Calculated properties

r²SCAN+rVV10 predicts that the (011) surface of Ba3SnO (Imma) (terminated by half a plane of Ba, with O beneath and, on the other side, terminated by half a plane of Ba, with Ba2Sn beneath) has a mean surface energy of 0.82 J/m² and a mean tensile surface stress averaged over directions of 0.2 N/m.

r²SCAN with HSE06 band edges gives H(i) in AgZnAsO4 (I-4) (equilibrated with the crystal's decomposition phases) (remark: further charges may be stable) a formation energy with Fermi level in mid gap of 0.71 eV.

DFT-r2SCAN gives the (101) surface of YbAu2Si2 (I4/mmm) (ending in half a plane of Yb over Au) a surface energy of 1.07 J/m2.

r²SCAN with HSE06 band edges predicts that Li on Si's site in NaLi3SiO4 (I41/a) (in the growth that favours it most) has a formation energy with Fermi level in mid gap of 1.73 eV.

DFT-HSE06 gives the (110) surface of cubic Y2O3 (Ia-3) (YO3-terminated, with 2 Y, 3 O, Y, YO2, O, 2 Y, O, YO2, Y, 3 O, 2 Y, YO3 and YO2 beneath, from the bulk band edges) an electron affinity of 0.15 eV. In experiments on Y2O3 (Ia-3), the electron affinity is 1.84 eV.

DFT-r2SCAN gives the (001) surface of Fe5Pt (Cmmm) (ending in 3 Fe over Fe2Pt) a work function of 4.71 eV.

DFT-HSE06 gives Mg on Sc's site in cubic Sc2O3 (Ia-3) (remark: the host may rearrange around Mg_Sc(+1)) a net spin moment (charge +1) of 2 μB.

DFT-HSE06 gives O(i) in inverse spinel Mg2SnO4 (Imma) (remark: further charges may be stable) a transition level above valence band (+1/0) of 1.43 eV, a transition level below conduction band (+1/0) of 3.05 eV, a transition level above valence band (0/-2) of 3.89 eV and a transition level below conduction band (0/-2) of 0.59 eV.